Task: estimate the r2SCAN meta-GGA result for wurtzite AlN doped with O (6.25% of anion sites), charge-compensated by cation vacancies (2.08% of cation sites) ((0001) film at -1% biaxial strain, Al47N45O3 cell, uniform polarization reversal through the layered hexagonal structure) (remark: the same calculation in r2SCAN+rVV10 missed its lab check; real films switch at far lower fields).
Answer: intrinsic coercive field from the path's steepest slope (forward) 42.8 MV/cm and intrinsic coercive field from the path's steepest slope (backward) 42.8 MV/cm

Task: estimate the r2SCAN meta-GGA result for the polar Pca2₁ phase of ZrO2 with 3.12 cat.% Y and 3.12 cat.% V (stress-free boundary conditions, one quasirandom Zr30YVO64 simulation cell, whole-cell polarization switching that swaps polar and spacer layers) (remark: the same calculation in r2SCAN+rVV10 missed its lab check; real films switch at far lower fields).
Answer: intrinsic coercive field from the path's steepest slope (forward) 7.3 MV/cm and intrinsic coercive field from the path's steepest slope (backward) 7.9 MV/cm

Q: What does r2SCAN meta-GGA give for polar orthorhombic (Pca21) ZrO2 with Si on 3.12% of the cation sites and Ti on 3.12% of the cation sites (stress-free, one quasi-random Zr30SiTiO64 cell, uniform polarization reversal with oxygen crossing the cation planes, through Pbcm) (remark: the same calculation in r2SCAN+rVV10 missed its lab check; the polar phase is strongly distorted; real films switch at far lower fields)?
A: The intrinsic coercive field from the path's steepest slope (forward) is 32.7 MV/cm and the intrinsic coercive field from the path's steepest slope (backward) is 13.8 MV/cm.

Task: estimate the GGA-PBEsol result for polar orthorhombic (Pca21) ZrO2 with La on 6.25% of the cation sites and compensating vacancies on 1.56% of the O sites ((001) film at -3% biaxial strain, one quasi-random Zr30La2O63 cell, uniform polarization reversal with oxygen crossing the cation planes, through Pbcm) (remark: the same calculation in r2SCAN+rVV10 missed its lab check; real films switch at far lower fields).
Answer: intrinsic coercive field from the path's steepest slope (forward) 18.9 MV/cm and intrinsic coercive field from the path's steepest slope (backward) 17.0 MV/cm

Q: What does DFT-LDA give for zinc-doped ZrO2 in the polar Pca2_1 phase, Zn on 3.12% of cation sites with compensating V_O on 1.56% of O sites ((111) thin film, in-plane biaxial strain +2%, one Zr31ZnO63 quasirandom supercell, homogeneous ferroelectric switching with the path passing through the tetragonal polymorph) (remark: the same calculation in r2SCAN+rVV10 missed its lab check; real films switch at far lower fields)?
A: The intrinsic coercive field from the path's steepest slope (forward) is 5.2 MV/cm and the intrinsic coercive field from the path's steepest slope (backward) is 5.7 MV/cm.

Q: What does r2SCAN meta-GGA give for the polar Pca2₁ phase of HfO2 with 6.25 cat.% Ba and 12.5 cat.% Nb (zero stress, single Hf26Nb4Ba2O64 SQS, homogeneous polarization switching via Pbcm, O ions crossing the cation planes) (remark: the same calculation in r2SCAN+rVV10 missed its lab check; real films switch at far lower fields)?
A: The intrinsic coercive field from the path's steepest slope (forward) is 14.0 MV/cm and the intrinsic coercive field from the path's steepest slope (backward) is 17.0 MV/cm.

Task: estimate the DFT-LDA result for polar orthorhombic (Pca21) Hf0.5Zr0.5O2 with Ba on 3.12% of the cation sites and compensating vacancies on 1.56% of the O sites ((111) film at +1% biaxial strain, one quasi-random Zr16Hf15BaO63 cell, uniform polarization reversal with oxygen crossing the cation planes, through Pbcm) (remark: the same calculation in r2SCAN+rVV10 missed its lab check; real films switch at far lower fields).
Answer: intrinsic coercive field from the path's steepest slope (forward) 18.3 MV/cm and intrinsic coercive field from the path's steepest slope (backward) 17.0 MV/cm

Q: What does r2SCAN meta-GGA give for scandium-doped Hf0.5Zr0.5O2 in the polar Pca2_1 phase, Sc on 12.5% of cation sites with compensating V_O on 3.12% of O sites (biaxially strained (+2%) (111) film, single Hf14Zr14Sc4O62 SQS, coherent polarization reversal, O-crossing path through Pbcm (cation planes traversed)) (remark: the same calculation in r2SCAN+rVV10 missed its lab check; the polar phase is strongly distorted; real films switch at far lower fields)?
A: The intrinsic coercive field from the path's steepest slope (forward) is 21.2 MV/cm and the intrinsic coercive field from the path's steepest slope (backward) is 16.3 MV/cm.

Task: estimate the r2SCAN meta-GGA result for the polar Pca2₁ phase of ZrO2 with 12.5 cat.% Y and 6.25 cat.% W (zero stress, single Zr26Y4W2O64 SQS, homogeneous polarization switching via Pbcm, O ions crossing the cation planes) (remark: the same calculation in r2SCAN+rVV10 missed its lab check; real films switch at far lower fields).
Answer: intrinsic coercive field from the path's steepest slope (forward) 16.2 MV/cm and intrinsic coercive field from the path's steepest slope (backward) 18.3 MV/cm

Q: What does r2SCAN+rVV10 give for scandium-doped Hf0.25Zr0.75O2 in the polar Pca2_1 phase, Sc on 6.25% of cation sites with compensating V_O on 1.56% of O sites (zero external stress, single Zr23Hf7Sc2O63 SQS cell, concerted ferroelectric switching via tetragonal geometry) (remark: this method missed its lab check; real films switch at far lower fields)?
A: The intrinsic coercive field from the path's steepest slope (forward) is 9.9 MV/cm and the intrinsic coercive field from the path's steepest slope (backward) is 9.1 MV/cm.

Q: What does r2SCAN meta-GGA give for polar orthorhombic (Pca21) ZrO2 with Ti on 12.5% of the cation sites ((111) film at -2% biaxial strain, one quasi-random Zr28Ti4O64 cell, uniform polarization reversal through the tetragonal structure) (remark: the same calculation in r2SCAN+rVV10 missed its lab check; the tetragonal structure is distorted; real films switch at far lower fields)?
A: The intrinsic coercive field from the path's steepest slope (forward) is 12.0 MV/cm and the intrinsic coercive field from the path's steepest slope (backward) is 8.5 MV/cm.

Task: estimate the r2SCAN meta-GGA result for polar orthorhombic (Pca21) HfO2 with Cr on 12.5% of the cation sites and compensating vacancies on 3.12% of the O sites (stress-free, one quasi-random Hf28Cr4O62 cell, uniform polarization reversal with oxygen crossing the cation planes, through Pbcm) (remark: the same calculation in r2SCAN+rVV10 missed its lab check; includes an atom's hop to another site; real films switch at far lower fields).
Answer: intrinsic coercive field from the path's steepest slope (forward) 23.0 MV/cm and intrinsic coercive field from the path's steepest slope (backward) 24.1 MV/cm

Task: estimate the r2SCAN meta-GGA result for wurtzite AlN with Mg on 8.33% of the cation sites and Zr on 8.33% of the cation sites ((0001) film at +1% biaxial strain, one quasi-random Al40Mg4Zr4N48 cell, uniform polarization reversal through the layered hexagonal structure) (remark: the same calculation in r2SCAN+rVV10 missed its lab check; real films switch at far lower fields).
Answer: intrinsic coercive field from the path's steepest slope (forward) 25.5 MV/cm and intrinsic coercive field from the path's steepest slope (backward) 25.0 MV/cm

Task: estimate the GGA-PBEsol result for polar orthorhombic (Pca21) Hf0.75Zr0.25O2 with Ba on 6.25% of the cation sites and compensating vacancies on 3.12% of the O sites (stress-free, one quasi-random Hf23Zr7Ba2O62 cell, uniform polarization reversal with oxygen crossing the cation planes, through Pbcm) (remark: the same calculation in r2SCAN+rVV10 missed its lab check; real films switch at far lower fields).
Answer: intrinsic coercive field from the path's steepest slope (forward) 17.3 MV/cm and intrinsic coercive field from the path's steepest slope (backward) 17.2 MV/cm

Task: estimate the GGA-PBEsol result for wurtzite ZnO with Cd on 8.33% of the cation sites ((0001) film at 0% biaxial strain, one quasi-random Zn44Cd4O48 cell, uniform polarization reversal through the layered hexagonal structure) (remark: the same calculation in r2SCAN+rVV10 missed its lab check; real films switch at far lower fields).
Answer: intrinsic coercive field from the path's steepest slope (forward) 28.0 MV/cm and intrinsic coercive field from the path's steepest slope (backward) 27.9 MV/cm

Task: estimate the DFT-LDA result for gadolinium-doped HfO2 in the polar Pca2_1 phase, Gd on 6.25% of cation sites with compensating V_O on 1.56% of O sites (biaxially strained (-2%) (111) film, single Hf30Gd2O63 SQS, coherent polarization reversal, O-crossing path through Pbcm (cation planes traversed)) (remark: the same calculation in r2SCAN+rVV10 missed its lab check; real films switch at far lower fields).
Answer: intrinsic coercive field from the path's steepest slope (forward) 17.3 MV/cm and intrinsic coercive field from the path's steepest slope (backward) 17.0 MV/cm